Calculated properties

With DFT-r2SCAN, we obtain for AlAs (space group F-43m) (in compression along [111], other stresses relaxed) a true compressive stress at 12% compression of 16.7 GPa, a true compressive stress at 14% compression of 19.3 GPa, a true compressive stress at 16% compression of 21.6 GPa and a true compressive stress at 18% compression of 23.7 GPa.
With rev-vdW-DF2, we obtain for the band of the symmetric Si-O stretch of O bonded to Mo and Si (mixed with the Si-O stretch of O bonded to Mo and Si; Mo-O stretch of O bonded to Mo and Si; one mode per cell) at the reacting site after the step O-H* + (O)2MoCl3* → (O)3MoCl2* + HCl (earlier: MoCl5 binds at O-H and loses Cl as HCl, then the grafted group loses Cl as HCl to another O-H) on SiO2 (amorphous, surface OH: 4.1 nm⁻²) (in-plane cell area of 1.5 nm²) (remark: not checked against measurements; one small patch, and a learned potential made the glass; the product may have lower forms) an absolute IR intensity A per cell (E-field perpendicular to the surface) of 270 km/mol.